* YSc2N3 (space group Cmcm), C substituting for N (next to 4 Sc and 2 Y), 8.33% C: optB88-vdW (remark: doubtful) net spin magnetization integrated over the cell 0.181 μB, highest spin magnetic moment among all atomic sites 0.048 μB
* SrCaAu4O8 (space group I-4), Cl substituting for O (site 2 of 2), 6.25% Cl: PBE+D3 (remark: doubtful: the moment doesn't fit the electron count, so bands are partly filled on this k-mesh) net spin magnetization integrated over the cell 0.831 μB, highest spin magnetic moment among all atomic sites 0.191 μB
* alpha-FeBiO3, neutral vacancy on the bismuth sublattice (V_Bi), 30-atom cell: PBE net spin magnetization integrated over the cell 1.003 μB, highest spin magnetic moment among all atomic sites 3.678 μB
* GdPtBi (space group F-43m), neutral Bi interstitial, 24-atom cell: r2SCAN (remark: doubtful) net spin magnetization integrated over the cell 56.11 μB, highest spin magnetic moment among all atomic sites 7.028 μB
* columbite TiO2, neutral lithium interstitial (Li_i), 24-atom cell: PBE net spin magnetization integrated over the cell 0.975 μB, highest spin magnetic moment among all atomic sites 0.166 μB
* ilmenite-type NbLiO3 (space group R-3), hafnium at the niobium position (Hf_Nb), 1 in 8: PBE net spin magnetization integrated over the cell 1 μB, highest spin magnetic moment among all atomic sites 0.080 μB
* ordered Mg0.8Cd0.2S (space group R3m), iodine at the sulfur position (I_S) (site 1 of 5), 6.67% I: B3LYP (remark: doubtful) net spin magnetization integrated over the cell 0.494 μB, highest spin magnetic moment among all atomic sites 0.017 μB
* Ga2In2STe3 (space group P3m1), magnesium at the indium position (Mg_In) (next to 1 In and 3 S), 12.5% Mg: rev-vdW-DF2 (remark: doubtful: the moment doesn't fit the electron count, so bands are partly filled on this k-mesh) net spin magnetization integrated over the cell 0.557 μB, highest spin magnetic moment among all atomic sites 0.025 μB
* AlGaIn2O6 (space group P-6m2), neutral vacancy on the indium sublattice (V_In), 30-atom cell: LAK net spin magnetization integrated over the cell 3 μB, highest spin magnetic moment among all atomic sites 0.358 μB
* Ga2InScO6 (space group R3), cadmium at the indium position (Cd_In), 1 in 4: PBE net spin magnetization integrated over the cell 1 μB, highest spin magnetic moment among all atomic sites 0.096 μB
* WMoSe3Te (space group P3m1), Ta substituting for W, 1 in 4: PBE+D3(BJ) (remark: doubtful: the moment doesn't fit the electron count, so bands are partly filled on this k-mesh) net spin magnetization integrated over the cell 0.545 μB, highest spin magnetic moment among all atomic sites 0.076 μB
* ordered Ge2.5Si0.5N4 (space group Pm), neutral vacancy on the germanium sublattice (V_Ge) (site 4 of 5), 28-atom cell: PBEsol net spin magnetization integrated over the cell 4 μB
* KF (space group Fm-3m), neutral F vacancy, 32-atom cell: PBEsol net spin magnetization integrated over the cell 1 μB, highest spin magnetic moment among all atomic sites 0.015 μB
* Al4Se3S (space group P3m1), Cd substituting for Al (site 4 of 4), 1 in 16: PBE+D4 net spin magnetization integrated over the cell 0.998 μB, highest spin magnetic moment among all atomic sites 0.068 μB
* MoWSSe3 (space group P3m1), vanadium at the molybdenum position, 1 in 4: PBE+D3(BJ) (remark: doubtful: the moment doesn't fit the electron count, so bands are partly filled on this k-mesh) net spin magnetization integrated over the cell 0.691 μB, highest spin magnetic moment among all atomic sites 0.267 μB
* Al3NO3 (space group R-3m), neutral nitrogen interstitial (N_i), 28-atom cell: SCAN net spin magnetization integrated over the cell 1 μB, highest spin magnetic moment among all atomic sites 0.505 μB
* KH2PO3Te (space group Cm), Si substituting for P, 1 in 4: PBEsol net spin magnetization integrated over the cell 1 μB, highest spin magnetic moment among all atomic sites 0.176 μB
* 6H-SiC, antimony at the silicon position (Sb_Si) (site 1 of 3), 16.7% Sb: SCAN net spin magnetization integrated over the cell 1 μB, highest spin magnetic moment among all atomic sites 0.254 μB
* Mn4MgO6 (space group P-1), iron at the manganese position (Fe_Mn) (site 1 of 2), 1 in 12: r2SCAN+rVV10 net spin magnetization integrated over the cell 5 μB, highest spin magnetic moment among all atomic sites 3.798 μB
* VScS2Se2 (space group P3m1), bromine at the sulfur position (Br_S) (next to 3 V), 1 in 8: HSE06 net spin magnetization integrated over the cell 4.501 μB, highest spin magnetic moment among all atomic sites 1.296 μB
* SnCu2CaSe4 (space group I-4), nickel at the copper position (Ni_Cu) (site 1 of 2), 1 in 8: PBEsol net spin magnetization integrated over the cell 1.076 μB, highest spin magnetic moment among all atomic sites 0.672 μB
* GaSe (space group P-6m2), neutral hydrogen interstitial (H_i), 32-atom cell: PBE+D3(BJ) (remark: doubtful: the moment doesn't fit the electron count, so bands are partly filled on this k-mesh) net spin magnetization integrated over the cell 0.562 μB, highest spin magnetic moment among all atomic sites 0.104 μB
* La2LuYO6 (space group Pm), neutral La vacancy (site 1 of 2), 30-atom cell: r2SCAN+D3(BJ)-ATM net spin magnetization integrated over the cell 3 μB, highest spin magnetic moment among all atomic sites 0.504 μB
* chalcopyrite BeGeP2, boron at the beryllium position (B_Be), 1 in 8: LDA (remark: doubtful) net spin magnetization integrated over the cell 0.109 μB, highest spin magnetic moment among all atomic sites 0.011 μB
* LuGaO3 (space group Cm), neutral vacancy on the gallium sublattice (V_Ga) (4-fold site), 30-atom cell: r2SCAN+D4 net spin magnetization integrated over the cell 3 μB, highest spin magnetic moment among all atomic sites 0.533 μB
* Ga6AsSb5 (space group P3m1), neutral As-on-Ga antisite (site 1 of 6), 36-atom cell: LDA (remark: doubtful) net spin magnetization integrated over the cell 0.140 μB, highest spin magnetic moment among all atomic sites 0.014 μB
* ordered Cd0.5Zn0.5Te (space group P3m1), indium at the cadmium position (In_Cd) (site 2 of 3), 16.7% In: PBEsol (remark: doubtful) net spin magnetization integrated over the cell 0.117 μB, highest spin magnetic moment among all atomic sites 0.023 μB
* In3GaTe4 (space group P3m1), Pb substituting for In (site 2 of 3), 1 in 12: PBE0 (remark: doubtful) net spin magnetization integrated over the cell 0.497 μB, highest spin magnetic moment among all atomic sites 0.083 μB
* TiPbBa2O6 (space group Cm), neutral vacancy on the barium sublattice (V_Ba), 30-atom cell: RPBE (remark: doubtful) net spin magnetization integrated over the cell 2 μB
* β-Si3N4, antimony at the silicon position (Sb_Si), 1 in 12: PBEsol (remark: doubtful) net spin magnetization integrated over the cell 0.500 μB, highest spin magnetic moment among all atomic sites 0.133 μB
* L12 NiPt3 (space group Pm-3m), neutral nickel-on-platinum antisite (Ni_Pt), 32-atom cell: PBE (remark: doubtful) net spin magnetization integrated over the cell 0.000 μB
* Ga4TeSe2S (space group P3m1), antimony at the selenium position (Sb_Se) (site 1 of 2), 1 in 8: PBE+D3(BJ) (remark: doubtful) net spin magnetization integrated over the cell 0.093 μB, highest spin magnetic moment among all atomic sites 0.019 μB